Simulation summary

PET-MAD-S 1.6+D3(BJ) (machine-learned potential) run on As2Ga3In3P2Sb2 (Pmn21, orthorhombic), 2/2 superlattice finished: E_f = -0.3 eV/atom
GGA-PBE run on CdI2, 2D slab, two monolayers in the same orientation, iodine above cadmium finished: ionization energy = 6.3 eV
r2SCAN+D3(BJ) run on Se2Sn, 2D slab finished: ionization energy = 6.3 eV
HSE06 hybrid DFT run on PtSSe, 2D slab, double layer, interlayer rotation 180°, Se–Se eclipsed across the interface finished: calculated Eg (direct) = 1.750 eV
DFT-LDA run on VS2, sheet (remark: doubtful: it includes the strain energy of another functional's geometry) finished: E_f = -1.0 eV/atom
GGA-PBEsol run on SrCaFe2O4 (P4/mmm), 1 + 1 superlattice finished: DOS near EF (about ±0.4 eV) = 0.448 states/eV per atom, near-EF spin polarization = -57.40 %, largest single-site spin moment (m_max) = 2.677 Bohr magnetons
GGA-PBE run on CoNiPt (P3m1, trigonal) finished: magnetic moment = 0.9 μ_B/atom
PBE+D3(BJ) run on GaSeTeTl, 2D slab, two monolayers stacked with a 180° twist, tellurium above selenium finished: interlayer binding energy of the bilayer = 0.199 J/m^2